Simulation summary

[transition-state theory on rev-vdW-DF2//r2SCAN+rVV10] monoclinic HfO2(-111) hydroxylated to 2.3 OH/nm² at terminal sites and 2.3 OH/nm² at bridging sites, reaction O-H* + MoO2Cl2 → O-MoO2Cl* + HCl at a full inhibitor layer of butanethiol (bound by BuSH + OH* → C4H9S* + H2O; 3.8 per nm²), 1.31 nm² cell, gas at 10 Pa (remark: not checked against measurements; from a constrained structure, not a true saddle; the inhibitors move aside, over an unknown barrier; the products lie above the transition state; with estimated vibrations): log k (base 10, k in s⁻¹) for the surface reaction from the adsorbed state at 400 °C = 3.0
[rev-vdW-DF2//r2SCAN+rVV10] pristine Cu(111), reaction Hf(NMe2)4 → Hf(NMe2)3* + NMe2* (Hf(NMe2)4 = tetrakis(dimethylamido)hafnium) at a full inhibitor layer of butanoic acid (bound by nPrCOOH → C4H7O2* + ½ H2; 6.1 per nm²), 1.48 nm² cell (remark: not checked against measurements; a lower path may exist; a structure isn't fully relaxed; from a constrained structure, not a true saddle; the inhibitors move aside, over an unknown barrier): ΔE‡ relative to the separated reactants = 5.89 eV, Ea from the adsorbed state = 6.40 eV
[transition-state theory on rev-vdW-DF2//r2SCAN+rVV10] bare W(110), reaction C9H13O3Si* + H2 → SiPh(OMe)3 + H* at a full inhibitor layer of trimethoxy(phenyl)silane (bound by SiPh(OMe)3 → SiC9H13O3* + ½ H2; 1.3 per nm²), 1.48 nm² cell, gas at 10 Pa (remark: r2SCAN+rVV10 missed its lab check on layers' densities and losses; some of the layer's molecules broke further as it was packed): Arrhenius activation energy of the surface reaction starting from the adsorbed state at 250 °C = 0.48 eV, log k (base 10, k in s⁻¹) for the surface reaction from the adsorbed state at 250 °C = 7.0, log10(k_rev/s⁻¹) at 250 °C = -1.0, kB T² d ln k_des/dT for the gaseous product at 250 °C = 3.51 eV, log10 of the desorption rate constant of the gaseous product in s⁻¹ at 250 °C = -11.2, log10 γ (γ = reaction probability per collision) at 250 °C = -16.2
[transition-state theory on rev-vdW-DF2//r2SCAN+rVV10] TiN(100) (clean surface), reaction MoO2(acac)2 → C10H13MoO6* + H* (by C-H scission, on the surface's metal atoms; MoO2(acac)2 = bis(acetylacetonato)dioxomolybdenum) at a full inhibitor layer of aniline (bound by aniline → C6H6N* + ½ H2; 4.5 per nm²), 1.78 nm² cell, gas at 10 Pa (remark: not checked against measurements; from a constrained structure, not a true saddle; its electronic state is in doubt; with estimated vibrations): Arrhenius activation energy of the surface reaction starting from the adsorbed state at 250 °C = 3.50 eV, log k (base 10, k in s⁻¹) for the surface reaction from the adsorbed state at 250 °C = -24.7, log10 γ (γ = reaction probability per collision) at 250 °C = -38.8
[rev-vdW-DF2//r2SCAN+rVV10] pristine Ru(0001), bis(ethylcyclopentadienyl)ruthenium adsorbed on a full inhibitor layer of (dimethylamino)dimethyl(octyl)silane (bound by SiMe2(nOct)(NMe2) → SiC12H28N* + ½ H2; 1.9 per nm²), less one molecule per cell,, 1.57 nm² cell (remark: not checked against measurements; the reference layer relaxed to a lower form): energy of molecular adsorption, with negative values meaning bound = -1.05 eV
[transition-state theory on rev-vdW-DF2//r2SCAN+rVV10] OH-terminated α-cristobalite SiO2(101) (single silanols, 4.9 OH/nm²), tricarbonyl(trimethylenemethane)ruthenium adsorbed, 1.63 nm² cell (remark: not checked against measurements): activation energy for molecular desorption from the Arrhenius equation at 250 °C = 0.38 eV, log10(k_des/s⁻¹) for molecular desorption at 150 °C = 12.1, log10(k_des/s⁻¹) for molecular desorption at 250 °C = 13.0
[HSE06-D3(BJ)//r2SCAN+rVV10] amorphous Al2O3 with 7.2 OH per nm², MoO2Cl2 adsorbed on a full inhibitor layer of (dimethylamino)dimethyl(3,3,3-trifluoropropyl)silane (bound by SiMe2(C2H4CF3)(NMe2) + H* → SiC5H10F3* + C2H7N; 1.8 per nm²), less one molecule per cell,, 1.11 nm² cell (remark: not checked against measurements; one patch of a glass that a learned potential made; the slab has a lower form): energy of molecular adsorption, with negative values meaning bound = -1.61 eV